{"compound": "gaseous Ga(NMe2)", "system": "name: (dimethylamido)gallium", "method": "G0W0@ωB97X-D3(BJ)//ωB97X-D3(BJ)", "remark": "not checked against measurements", "vertical ionization energy from occupied level 2 (counted from the HOMO, degenerate levels as one) [eV]": 8.7, "vertical ionization energy from occupied level 3 (counted from the HOMO, degenerate levels as one) [eV]": 12.7, "vertical ionization energy from occupied level 4 (counted from the HOMO, degenerate levels as one) [eV]": 13.0, "vertical ionization energy from occupied level 5 (counted from the HOMO, degenerate levels as one) [eV]": 13.8, "vertical ionization energy from occupied level 6 (counted from the HOMO, degenerate levels as one) [eV]": 15.0, "vertical ionization energy from occupied level 7 (counted from the HOMO, degenerate levels as one) [eV]": 15.3}
{"compound": "gaseous In(CH2tBu)Cl2", "system": "name: dichloro(neopentyl)indium", "method": "G0W0@ωB97X-D3(BJ)//ωB97X-D3(BJ)", "remark": "not checked against measurements", "vertical ionization energy from occupied level 2 (counted from the HOMO, degenerate levels as one) [eV]": 11.2, "vertical ionization energy from occupied level 3 (counted from the HOMO, degenerate levels as one) [eV]": 11.7, "vertical ionization energy from occupied level 4 (counted from the HOMO, degenerate levels as one) [eV]": 11.9, "vertical ionization energy from occupied level 5 (counted from the HOMO, degenerate levels as one) [eV]": 12.1, "vertical ionization energy from occupied level 6 (counted from the HOMO, degenerate levels as one) [eV]": 12.5, "vertical ionization energy from occupied level 7 (counted from the HOMO, degenerate levels as one) [eV]": 13.6}
{"compound": "gaseous GaH2(NHtBu)", "system": "name: (tert-butylamido)dihydridogallium", "method": "G0W0@ωB97X-D3(BJ)//ωB97X-D3(BJ)", "remark": "not checked against measurements", "vertical ionization energy from occupied level 2 (counted from the HOMO, degenerate levels as one) [eV]": 11.0, "vertical ionization energy from occupied level 3 (counted from the HOMO, degenerate levels as one) [eV]": 11.2, "vertical ionization energy from occupied level 4 (counted from the HOMO, degenerate levels as one) [eV]": 12.2, "vertical ionization energy from occupied level 5 (counted from the HOMO, degenerate levels as one) [eV]": 13.2, "vertical ionization energy from occupied level 6 (counted from the HOMO, degenerate levels as one) [eV]": 13.2, "vertical ionization energy from occupied level 7 (counted from the HOMO, degenerate levels as one) [eV]": 13.9}
{"compound": "gaseous MgCl(NH2)", "system": "name: amidochloromagnesium", "method": "G0W0@ωB97X-D3(BJ)//ωB97X-D3(BJ)", "remark": "not checked against measurements", "vertical ionization energy from occupied level 2 (counted from the HOMO, degenerate levels as one) [eV]": 11.5, "vertical ionization energy from occupied level 3 (counted from the HOMO, degenerate levels as one) [eV]": 12.3, "vertical ionization energy from occupied level 4 (counted from the HOMO, degenerate levels as one) [eV]": 13.2, "vertical ionization energy from occupied level 5 (counted from the HOMO, degenerate levels as one) [eV]": 15.7, "vertical ionization energy from occupied level 6 (counted from the HOMO, degenerate levels as one) [eV]": 24.0, "vertical ionization energy from occupied level 7 (counted from the HOMO, degenerate levels as one) [eV]": 25.5}
{"compound": "gaseous GaMe2(OH)", "system": "name: hydroxodimethylgallium", "method": "G0W0@ωB97X-D3(BJ)//ωB97X-D3(BJ)", "remark": "not checked against measurements", "vertical ionization energy from occupied level 2 (counted from the HOMO, degenerate levels as one) [eV]": 11.2, "vertical ionization energy from occupied level 3 (counted from the HOMO, degenerate levels as one) [eV]": 13.5, "vertical ionization energy from occupied level 4 (counted from the HOMO, degenerate levels as one) [eV]": 14.2, "vertical ionization energy from occupied level 5 (counted from the HOMO, degenerate levels as one) [eV]": 16.2, "vertical ionization energy from occupied level 6 (counted from the HOMO, degenerate levels as one) [eV]": 22.1, "vertical ionization energy from occupied level 7 (counted from the HOMO, degenerate levels as one) [eV]": 22.3}